{"formula": "amorphous carbon-doped silicon oxide (SiCOH) with a methyl/Si molar ratio of two thirds (represented by Si27C18O45H54)", "case": "one Ar atom, transition state with closest guest–host pair Ar···H at 2.46 Å, in one cell's bottleneck centred 1.77 Å from the nearest atom of the glass without the guest", "xc": "r2SCAN+rVV10", "remark": "the glass is a bond-switching model; what the saddle joins is unconfirmed; the top is approximate, as no saddle converged", "highest harmonic frequency of the guest (host atoms fixed) [cm^-1]": 120, "guest harm. vib. freq. (2nd highest, glass fixed) [cm^-1]": 70}
{"formula": "normal-density SiO2 continuous random network generated by bond switching", "case": "one H2O molecule, solute at rest in its lowest-energy site in one amorphous cell, centred 2.32 Å from the nearest atom of the solute-free host, minimum solute–host separation r(H–O) = 1.85 Å", "xc": "r2SCAN+rVV10", "remark": "the glass is a bond-switching model", "7th highest harmonic vibrational wavenumber of the guest in the rigid glass [cm^-1]": 330, "8th highest harmonic vibrational wavenumber of the guest in the rigid glass [cm^-1]": 270, "9th highest harmonic vibrational wavenumber of the guest in the rigid glass [cm^-1]": 220}
{"formula": "borophosphosilicate glass (BPSG) with 3 B and 2 P atoms per 14 Si atoms (Si28B6P4O75 cell)", "case": "one CO2 molecule, solute at rest in its lowest-energy site in one amorphous cell, centred 2.95 Å from the nearest atom of the solute-free host, minimum solute–host separation r(C–O) = 2.94 Å", "xc": "r2SCAN+rVV10", "remark": "the glass is a bond-switching model", "highest harmonic frequency of the guest (host atoms fixed) [cm^-1]": 2410, "guest harm. vib. freq. (2nd highest, glass fixed) [cm^-1]": 1350, "3rd highest harmonic vibrational wavenumber of the guest in the rigid glass [cm^-1]": 640, "4th highest harmonic vibrational wavenumber of the guest in the rigid glass [cm^-1]": 640, "5th highest harmonic vibrational wavenumber of the guest in the rigid glass [cm^-1]": 120, "6th highest harmonic vibrational wavenumber of the guest in the rigid glass [cm^-1]": 90}
{"formula": "organosilicate glass (SiCOH) with CH3/Si = 1/3 (Si30C10O55H30 model)", "case": "one CH4 molecule, most stable site in a single supercell, center 2.52 Å from the nearest unperturbed host atom, shortest guest–host distance d(H–H) = 2.38 Å, static", "xc": "r2SCAN+rVV10", "remark": "the glass is a bond-switching model", "highest harmonic frequency of the guest (host atoms fixed) [cm^-1]": 3140, "guest harm. vib. freq. (2nd highest, glass fixed) [cm^-1]": 3130, "3rd highest harmonic vibrational wavenumber of the guest in the rigid glass [cm^-1]": 3120, "4th highest harmonic vibrational wavenumber of the guest in the rigid glass [cm^-1]": 3010, "5th highest harmonic vibrational wavenumber of the guest in the rigid glass [cm^-1]": 1540, "6th highest harmonic vibrational wavenumber of the guest in the rigid glass [cm^-1]": 1540}
{"formula": "Si32P4O74 model of phosphosilicate glass with one phosphorus atom per eight silicon atoms", "case": "one Cl2 molecule, transition state with closest guest–host pair Cl···O at 2.73 Å, in one cell's bottleneck centred 1.71 Å from the nearest atom of the glass without the guest", "xc": "r2SCAN+rVV10", "remark": "the glass is a bond-switching model; the gas only turns or shifts at the saddle", "highest harmonic frequency of the guest (host atoms fixed) [cm^-1]": 550, "guest harm. vib. freq. (2nd highest, glass fixed) [cm^-1]": 220, "3rd highest harmonic vibrational wavenumber of the guest in the rigid glass [cm^-1]": 200, "4th highest harmonic vibrational wavenumber of the guest in the rigid glass [cm^-1]": 180, "5th highest harmonic vibrational wavenumber of the guest in the rigid glass [cm^-1]": 110}
{"formula": "a-SiO2 with OH:Si = 1:6 (Si36O75H6 cell)", "case": "one NH3 molecule, transition state with closest guest–host pair H···O at 2.01 Å, in one cell's bottleneck centred 0.6 Å from the nearest atom of the glass without the guest", "xc": "r2SCAN+rVV10", "remark": "the glass is a bond-switching model; what the saddle joins is unconfirmed; the barrier is only a lower bound for its path; a lower path may be missing", "7th highest harmonic vibrational wavenumber of the guest in the rigid glass [cm^-1]": 770, "8th highest harmonic vibrational wavenumber of the guest in the rigid glass [cm^-1]": 720, "9th highest harmonic vibrational wavenumber of the guest in the rigid glass [cm^-1]": 400, "10th highest harmonic vibrational wavenumber of the guest in the rigid glass [cm^-1]": 330, "11th highest harmonic vibrational wavenumber of the guest in the rigid glass [cm^-1]": 300}
{"formula": "amorphous hydrogenated silicon with 10 at.% hydrogen content (simulated as H12Si108)", "case": "one NH3 molecule, at one cell's bottleneck, in a ring of 12 Si atoms, centred 2.25 Å from the nearest atom of the undisturbed glass, closest contact H to H 1.79 Å, at the transition state", "xc": "r2SCAN+rVV10", "remark": "a learned potential made the glass; bonds of the glass change; for the intact gas, which may also react with the glass; another electronic state may be lower; a lower path may be missing", "7th highest harmonic vibrational wavenumber of the guest in the rigid glass [cm^-1]": 590, "8th highest harmonic vibrational wavenumber of the guest in the rigid glass [cm^-1]": 500, "9th highest harmonic vibrational wavenumber of the guest in the rigid glass [cm^-1]": 370, "10th highest harmonic vibrational wavenumber of the guest in the rigid glass [cm^-1]": 310, "11th highest harmonic vibrational wavenumber of the guest in the rigid glass [cm^-1]": 250}
{"formula": "organosilicate glass (SiCOH) with CH2 as a quarter of its bridges (modelled as Si32C16O48H32)", "case": "one CO molecule, at one cell's lowest site, centred 2.88 Å from the nearest atom of the undisturbed glass, closest contact O to H 2.58 Å, at rest", "xc": "r2SCAN+rVV10", "remark": "the glass is a bond-switching model", "highest harmonic frequency of the guest (host atoms fixed) [cm^-1]": 2190, "guest harm. vib. freq. (2nd highest, glass fixed) [cm^-1]": 110, "3rd highest harmonic vibrational wavenumber of the guest in the rigid glass [cm^-1]": 90, "4th highest harmonic vibrational wavenumber of the guest in the rigid glass [cm^-1]": 80, "5th highest harmonic vibrational wavenumber of the guest in the rigid glass [cm^-1]": 50}
{"formula": "organosilicate glass (SiCOH) with one methyl group to each Si (modelled as Si22C22O33H66)", "case": "one CH4 molecule, at one cell's bottleneck, centred 2.01 Å from the nearest atom of the undisturbed glass, closest contact H to H 2.11 Å, at the transition state", "xc": "r2SCAN+rVV10", "remark": "the glass is a bond-switching model; what the saddle joins is unconfirmed; a lower path may be missing; the top is approximate, as no saddle converged", "13th highest harmonic vibrational wavenumber of the guest in the rigid glass [cm^-1]": 150, "14th highest harmonic vibrational wavenumber of the guest in the rigid glass [cm^-1]": 120}
{"formula": "a-SiN:H with 20 at.% H (Si44N62H26 model)", "case": "one Kr atom, transition state at the bottleneck of one cell, ring of 7 Si and 7 N atoms, centered 1.71 Å from the nearest atom of the unperturbed glass, shortest contact Kr–H 2.42 Å", "xc": "r2SCAN+rVV10", "remark": "the glass is a bond-switching model; bonds of the glass change", "highest harmonic frequency of the guest (host atoms fixed) [cm^-1]": 240, "guest harm. vib. freq. (2nd highest, glass fixed) [cm^-1]": 170}
{"formula": "hydrogenated amorphous silicon carbonitride (a-SiCN:H, 21 at.% H, Si46N32C26H28 cell)", "case": "one HF molecule, solute at rest in its lowest-energy site in one amorphous cell, centred 2.26 Å from the nearest atom of the solute-free host, minimum solute–host separation r(H–N) = 1.64 Å", "xc": "r2SCAN+rVV10", "remark": "the glass is a bond-switching model; for the intact gas, which may also react with the glass", "highest harmonic frequency of the guest (host atoms fixed) [cm^-1]": 2780, "guest harm. vib. freq. (2nd highest, glass fixed) [cm^-1]": 980, "3rd highest harmonic vibrational wavenumber of the guest in the rigid glass [cm^-1]": 910, "4th highest harmonic vibrational wavenumber of the guest in the rigid glass [cm^-1]": 200, "5th highest harmonic vibrational wavenumber of the guest in the rigid glass [cm^-1]": 130, "6th highest harmonic vibrational wavenumber of the guest in the rigid glass [cm^-1]": 80}
{"formula": "Si4O5N2 with an amorphous structure", "case": "one NO molecule, solute at rest in its lowest-energy site in one amorphous cell, centred 2.79 Å from the nearest atom of the solute-free host, minimum solute–host separation r(N–O) = 2.72 Å", "xc": "r2SCAN+rVV10", "remark": "a learned potential made the glass; the search can miss sites where the gas takes an electron or reacts; a structure isn't fully relaxed", "highest harmonic frequency of the guest (host atoms fixed) [cm^-1]": 1960, "guest harm. vib. freq. (2nd highest, glass fixed) [cm^-1]": 190, "3rd highest harmonic vibrational wavenumber of the guest in the rigid glass [cm^-1]": 140, "4th highest harmonic vibrational wavenumber of the guest in the rigid glass [cm^-1]": 90, "5th highest harmonic vibrational wavenumber of the guest in the rigid glass [cm^-1]": 90}
{"formula": "amorphous SiO_x (x = 1.5) in a supercell of composition Si44O66", "case": "one H2O molecule, transition state with closest guest–host pair H···O at 1.60 Å, in one cell's bottleneck, bounded by a ring of 7 Si plus 6 O and centred 1.92 Å from the nearest atom of the glass without the guest", "xc": "r2SCAN+rVV10", "remark": "the glass is a bond-switching model", "7th highest harmonic vibrational wavenumber of the guest in the rigid glass [cm^-1]": 370, "8th highest harmonic vibrational wavenumber of the guest in the rigid glass [cm^-1]": 260}
{"formula": "fluorosilicate glass (SiOF) with 7% F (modelled as Si36F8O68)", "case": "one Cl2 molecule, at one cell's lowest site, centred 3.03 Å from the nearest atom of the undisturbed glass, closest contact Cl to O 2.97 Å, at rest", "xc": "r2SCAN+rVV10", "remark": "the glass is a bond-switching model", "highest harmonic frequency of the guest (host atoms fixed) [cm^-1]": 550, "guest harm. vib. freq. (2nd highest, glass fixed) [cm^-1]": 140, "3rd highest harmonic vibrational wavenumber of the guest in the rigid glass [cm^-1]": 90, "4th highest harmonic vibrational wavenumber of the guest in the rigid glass [cm^-1]": 80, "5th highest harmonic vibrational wavenumber of the guest in the rigid glass [cm^-1]": 70, "6th highest harmonic vibrational wavenumber of the guest in the rigid glass [cm^-1]": 40}
{"formula": "Nb2O5 with an amorphous structure", "case": "one H2 molecule, transition state with closest guest–host pair H···O at 1.93 Å, in one cell's bottleneck, bounded by a ring of 6 Nb plus 6 O and centred 1.95 Å from the nearest atom of the glass without the guest", "xc": "r2SCAN+rVV10", "remark": "a learned potential made the glass", "highest harmonic frequency of the guest (host atoms fixed) [cm^-1]": 4260, "guest harm. vib. freq. (2nd highest, glass fixed) [cm^-1]": 800, "3rd highest harmonic vibrational wavenumber of the guest in the rigid glass [cm^-1]": 720, "4th highest harmonic vibrational wavenumber of the guest in the rigid glass [cm^-1]": 560, "5th highest harmonic vibrational wavenumber of the guest in the rigid glass [cm^-1]": 430}
{"formula": "Al2SiO5 with an amorphous structure", "case": "one triplet O2 molecule, solute at rest in its lowest-energy site in one amorphous cell, centred 2.72 Å from the nearest atom of the solute-free host, minimum solute–host separation r(O–Al) = 2.67 Å", "xc": "r2SCAN+rVV10", "remark": "a learned potential made the glass; the search can miss sites where the gas takes an electron or reacts", "highest harmonic frequency of the guest (host atoms fixed) [cm^-1]": 1620, "guest harm. vib. freq. (2nd highest, glass fixed) [cm^-1]": 170, "3rd highest harmonic vibrational wavenumber of the guest in the rigid glass [cm^-1]": 110, "4th highest harmonic vibrational wavenumber of the guest in the rigid glass [cm^-1]": 100, "5th highest harmonic vibrational wavenumber of the guest in the rigid glass [cm^-1]": 70}
{"formula": "hydrogenated amorphous silicon carbide (SiC:H) with 42% H (modelled as Si40C44H60)", "case": "one H2O molecule, at one cell's bottleneck, in a ring of 9 Si and 9 C atoms, centred 1.56 Å from the nearest atom of the undisturbed glass, closest contact H to H 1.46 Å, at the transition state", "xc": "r2SCAN+rVV10", "remark": "the glass is a bond-switching model; a lower path may be missing", "highest harmonic frequency of the guest (host atoms fixed) [cm^-1]": 3790, "guest harm. vib. freq. (2nd highest, glass fixed) [cm^-1]": 3440, "3rd highest harmonic vibrational wavenumber of the guest in the rigid glass [cm^-1]": 1590, "4th highest harmonic vibrational wavenumber of the guest in the rigid glass [cm^-1]": 710, "5th highest harmonic vibrational wavenumber of the guest in the rigid glass [cm^-1]": 470, "6th highest harmonic vibrational wavenumber of the guest in the rigid glass [cm^-1]": 410}
{"formula": "hydrogenated amorphous carbon (a-C:H, 36 at.% H, C96H54 cell)", "case": "one Cl2 molecule, solute at rest in its lowest-energy site in one amorphous cell, centred 1.62 Å from the nearest atom of the solute-free host, minimum solute–host separation r(Cl–H) = 2.01 Å", "xc": "r2SCAN+rVV10", "remark": "the glass is a bond-switching model; for the intact gas, which may also react with the glass", "highest harmonic frequency of the guest (host atoms fixed) [cm^-1]": 390, "guest harm. vib. freq. (2nd highest, glass fixed) [cm^-1]": 330, "3rd highest harmonic vibrational wavenumber of the guest in the rigid glass [cm^-1]": 170, "4th highest harmonic vibrational wavenumber of the guest in the rigid glass [cm^-1]": 160, "5th highest harmonic vibrational wavenumber of the guest in the rigid glass [cm^-1]": 130, "6th highest harmonic vibrational wavenumber of the guest in the rigid glass [cm^-1]": 60}
{"formula": "amorphous SiOCN (hydrogen content 11 at.%, cell composition Si40O40N18C10H14)", "case": "one H2 molecule, most stable site in a single supercell, center 2.33 Å from the nearest unperturbed host atom, shortest guest–host distance d(H–H) = 2.34 Å, static", "xc": "r2SCAN+rVV10", "remark": "the glass is a bond-switching model", "highest harmonic frequency of the guest (host atoms fixed) [cm^-1]": 4330, "guest harm. vib. freq. (2nd highest, glass fixed) [cm^-1]": 380, "3rd highest harmonic vibrational wavenumber of the guest in the rigid glass [cm^-1]": 260, "4th highest harmonic vibrational wavenumber of the guest in the rigid glass [cm^-1]": 200, "5th highest harmonic vibrational wavenumber of the guest in the rigid glass [cm^-1]": 180}
{"formula": "TiO2 with an amorphous structure", "case": "one H2 molecule, solute at rest in its lowest-energy site in one amorphous cell, centred 2.57 Å from the nearest atom of the solute-free host, minimum solute–host separation r(H–O) = 2.33 Å", "xc": "r2SCAN+rVV10", "remark": "a learned potential made the glass", "highest harmonic frequency of the guest (host atoms fixed) [cm^-1]": 4380, "guest harm. vib. freq. (2nd highest, glass fixed) [cm^-1]": 470, "3rd highest harmonic vibrational wavenumber of the guest in the rigid glass [cm^-1]": 410, "4th highest harmonic vibrational wavenumber of the guest in the rigid glass [cm^-1]": 350, "5th highest harmonic vibrational wavenumber of the guest in the rigid glass [cm^-1]": 260, "6th highest harmonic vibrational wavenumber of the guest in the rigid glass [cm^-1]": 140}
{"formula": "amorphous silicon oxycarbide with 9% C and no H (modelled as Si42C10O64)", "case": "one CH4 molecule, at one cell's lowest site, centred 3.15 Å from the nearest atom of the undisturbed glass, closest contact H to O 2.77 Å, at rest", "xc": "r2SCAN+rVV10", "remark": "the glass is a bond-switching model", "13th highest harmonic vibrational wavenumber of the guest in the rigid glass [cm^-1]": 100}
{"formula": "amorphous Si3N4", "case": "one H2 molecule, at one cell's bottleneck, in a ring of 5 Si and 5 N atoms, centred 1.87 Å from the nearest atom of the undisturbed glass, closest contact H to N 1.94 Å, at the transition state", "xc": "r2SCAN+rVV10", "remark": "a learned potential made the glass; for the intact gas, which may also react with the glass", "highest harmonic frequency of the guest (host atoms fixed) [cm^-1]": 4330, "guest harm. vib. freq. (2nd highest, glass fixed) [cm^-1]": 1210, "3rd highest harmonic vibrational wavenumber of the guest in the rigid glass [cm^-1]": 770, "4th highest harmonic vibrational wavenumber of the guest in the rigid glass [cm^-1]": 760, "5th highest harmonic vibrational wavenumber of the guest in the rigid glass [cm^-1]": 730}
{"formula": "amorphous HfAl2O5", "case": "one He atom, at one cell's lowest site, centred 2.37 Å from the nearest atom of the undisturbed glass, closest contact He to O 2.41 Å, at rest", "xc": "r2SCAN+rVV10", "remark": "a learned potential made the glass", "highest harmonic frequency of the guest (host atoms fixed) [cm^-1]": 420, "guest harm. vib. freq. (2nd highest, glass fixed) [cm^-1]": 330, "3rd highest harmonic vibrational wavenumber of the guest in the rigid glass [cm^-1]": 230}
{"formula": "HfO2 with an amorphous structure", "case": "one H2O molecule, solute at rest in its lowest-energy site in one amorphous cell, centred 2.21 Å from the nearest atom of the solute-free host, minimum solute–host separation r(H–O) = 1.47 Å", "xc": "r2SCAN+rVV10", "remark": "a learned potential made the glass; bonds of the glass change; for the intact gas, which may also react with the glass", "7th highest harmonic vibrational wavenumber of the guest in the rigid glass [cm^-1]": 410, "8th highest harmonic vibrational wavenumber of the guest in the rigid glass [cm^-1]": 340, "9th highest harmonic vibrational wavenumber of the guest in the rigid glass [cm^-1]": 280}